Calculated properties

Task: estimate the EAM (force field) result for PdPtNi2 [Pmm2, no. 25].
Answer: Voigt–Reuss–Hill shear modulus 37.29 GPa, isotropic Young's modulus in the Voigt–Reuss–Hill (VRH) scheme 104.8 GPa, polycrystalline Poisson's ratio ν (Hill average) 0.405, polycrystalline P-wave velocity 4.136 km/s, transverse sound velocity vt of the polycrystalline aggregate 1.653 km/s and θD from the mean sound velocity 238.7 K

Task: estimate the PBEsol result for ordered CdSe0.2Te0.8 [I4/mmm, no. 139].
Answer: density ρ 7.323 g/cc, nearest-neighbor distance averaged over all atoms 2.899 angstrom, a-axis lattice constant 4.186 angstrom, unit cell dimension c 29.80 angstrom and average nearest-neighbor distance at the 6-coordinate Cd site 2.968 angstrom

Q: What does r²SCAN+D3(BJ) give for Sb2STe2 [Cm, no. 8] (at 6 GPa)?
A: The cell volume per atom is 26.1 Å^3/atom.

Q: What does PBEsol give for Ru2Rh [C2/c] (-2.4% uniaxial strain along [001])?
A: The calculated band gap Eg is 0.00 eV.